Computed values

Ba3La4Te8 (C2/m)
functional: r²SCAN+rVV10
minimum lanthanum–tellurium bond distance d_min: 3.21 Å
minimum barium–tellurium bond distance d_min: 3.33 Å

TmPtGe (Pnma)
functional: DFT (r2SCAN)
minimum platinum–germanium bond distance d_min: 2.52 Å
minimum thulium–platinum bond distance d_min: 2.96 Å

AuCrS2 (R3m, #160)
functional: DFT (r2SCAN)
minimum gold–sulfur bond distance d_min: 2.30 Å
minimum chromium–sulfur bond distance d_min: 2.39 Å

SnGeSi2 (I-42d, #122)
functional: DFT (r2SCAN)
minimum germanium–silicon bond distance d_min: 2.42 Å
minimum tin–silicon bond distance d_min: 2.59 Å

PbNi(SeO4)2 (R-3)
functional: r²SCAN+U
minimum selenium–oxygen bond distance d_min: 1.65 Å
minimum nickel–oxygen bond distance d_min: 2.06 Å
minimum lead–oxygen bond distance d_min: 2.87 Å

Ba3LaPa2N6 (C2/m, #12)
functional: DFT (r2SCAN)
minimum protactinium–nitrogen bond distance d_min: 2.20 Å
minimum lanthanum–nitrogen bond distance d_min: 2.59 Å
minimum barium–nitrogen bond distance d_min: 2.76 Å

Mg3Ir3Zn2B (P-62m, #189)
functional: DFT (r2SCAN)
minimum iridium–boron bond distance d_min: 2.25 Å
minimum magnesium–zinc bond distance d_min: 2.62 Å

Ca2NiSi2 (C2/m, #12)
functional: DFT (r2SCAN)
minimum nickel–silicon bond distance d_min: 2.32 Å
minimum calcium–silicon bond distance d_min: 2.97 Å